YCo3GeB (space group P6/mmm) by r2SCAN meta-GGA → crystallographic density D_x 7.77 g cm⁻³, energy relative to the most stable decomposition products 26 meV per atom, cohesive energy 5.15 eV per atom, DOS at E_F 0.32 per eV per atom
K3Au3Sb2 (space group R-3m, No. 166) by DFT (PBEsol) → crystallographic density D_x 6.75 g cm⁻³
Cs2Li2GeO4 (space group P-1) by r2SCAN meta-GGA → crystallographic density D_x 4.59 g cm⁻³, energy relative to the most stable decomposition products -23 meV per atom, cohesive energy 4.17 eV per atom
Li2BeGeS4 (space group I-42m) by r2SCAN meta-GGA → crystallographic density D_x 2.56 g cm⁻³, energy relative to the most stable decomposition products 43 meV per atom, cohesive energy 3.88 eV per atom
Ti8AlC4 (space group P6_3/mmc, No. 194) by r2SCAN meta-GGA → crystallographic density D_x 4.37 g cm⁻³, energy relative to the most stable decomposition products 31 meV per atom, cohesive energy 6.25 eV per atom, DOS at E_F 0.56 per eV per atom
CuAl2-type FeGe2 by r2SCAN meta-GGA → crystallographic density D_x 7.77 g cm⁻³, energy relative to the most stable decomposition products 127 meV per atom, cohesive energy 4.04 eV per atom, DOS at E_F 0.15 per eV per atom; vs experiment: density = 7.7 g/cm³ (tetragonal)
KInSe2 (space group I4/mcm, No. 140) by r2SCAN meta-GGA → crystallographic density D_x 4.49 g cm⁻³, energy relative to the most stable decomposition products -75 meV per atom, cohesive energy 3.19 eV per atom
TbFeAl4 (space group Cmcm, No. 63), NM calculation by r2SCAN meta-GGA → crystallographic density D_x 5.22 g cm⁻³, DOS at E_F 0.573 per eV per atom
Ca3Si2O7 (space group P2_1/c, No. 14) by r2SCAN meta-GGA → crystallographic density D_x 2.98 g cm⁻³, energy relative to the most stable decomposition products 5 meV per atom, cohesive energy 6.26 eV per atom; vs experiment: density = 2.988 g/cm³ (298 K)
Sr3Ni4Zn4 (space group Immm, No. 71) by r2SCAN meta-GGA → crystallographic density D_x 6.07 g cm⁻³, energy relative to the most stable decomposition products 145 meV per atom, cohesive energy 2.78 eV per atom, DOS at E_F 0.51 per eV per atom
AsSe2 (space group C2) by r2SCAN+rVV10 → crystallographic density D_x 4.87 g cm⁻³, energy relative to the most stable decomposition products 15 meV per atom, cohesive energy 2.92 eV per atom
CoIn2O4 (space group Fd-3m, No. 227) by r2SCAN+U → crystallographic density D_x 6.54 g cm⁻³, energy relative to the most stable decomposition products 30 meV per atom
Ga2GeSe (space group I-42d, No. 122) by r2SCAN+rVV10 → crystallographic density D_x 5.15 g cm⁻³, energy relative to the most stable decomposition products -1 meV per atom, cohesive energy 3.55 eV per atom
CuAl3As2Se2 (space group P-4m2, No. 115) by r2SCAN meta-GGA → crystallographic density D_x 4.22 g cm⁻³, energy relative to the most stable decomposition products 10 meV per atom, cohesive energy 3.86 eV per atom
CaRhH3 (space group Pm-3m) by r2SCAN meta-GGA → crystallographic density D_x 5.05 g cm⁻³, energy relative to the most stable decomposition products -14 meV per atom, cohesive energy 3.56 eV per atom, DOS at E_F 0.17 per eV per atom
SrAl2Se4 (space group Fddd, No. 70) by r2SCAN meta-GGA → crystallographic density D_x 4.02 g cm⁻³, energy relative to the most stable decomposition products -81 meV per atom, cohesive energy 4.20 eV per atom
Sr(SH)I (space group P63mc) by r2SCAN+rVV10 → crystallographic density D_x 3.51 g cm⁻³, energy relative to the most stable decomposition products -3 meV per atom, cohesive energy 3.63 eV per atom
YPtCu (space group Cmcm, No. 63) by r2SCAN meta-GGA → crystallographic density D_x 10.34 g cm⁻³, energy relative to the most stable decomposition products 40 meV per atom, cohesive energy 5.42 eV per atom, DOS at E_F 0.45 per eV per atom
MnAu (space group P4/mmm, No. 123) by r2SCAN meta-GGA → crystallographic density D_x 12.72 g cm⁻³, energy relative to the most stable decomposition products -12 meV per atom, cohesive energy 3.67 eV per atom, DOS at E_F 0.34 per eV per atom
ThFeAl (space group C2/m, No. 12) by r2SCAN meta-GGA → crystallographic density D_x 8.79 g cm⁻³, energy relative to the most stable decomposition products 54 meV per atom, cohesive energy 4.94 eV per atom, DOS at E_F 0.63 per eV per atom
ilmenite-type ZnTiO3 (space group R-3, No. 148) by r2SCAN+U+rVV10 → crystallographic density D_x 5.23 g cm⁻³, energy relative to the most stable decomposition products -1 meV per atom; vs experiment: density = 5.12 g/cm³ (298 K)
chalcopyrite AgGaSe2 (space group I-42d) by r2SCAN+rVV10 → crystallographic density D_x 5.69 g cm⁻³, energy relative to the most stable decomposition products -28 meV per atom, cohesive energy 3.42 eV per atom; vs experiment: density = 5.84 g/cm³ (chalcopyrite, X-ray), cohesive energy = 3.651 eV per atom (mass spectrometry)
Zn8Se7S (space group F-43m, No. 216) by r2SCAN+rVV10 → crystallographic density D_x 5.22 g cm⁻³, energy relative to the most stable decomposition products 5 meV per atom, cohesive energy 3.06 eV per atom
cubic GeTe (space group Fm-3m) by r2SCAN+rVV10 → crystallographic density D_x 6.33 g cm⁻³, cohesive energy 3.30 eV per atom; vs experiment: density = 6.16 g/cm³ (cubic, 298 K); GeTe (R3m): cohesive energy = 589 kJ/mol (heats of formation)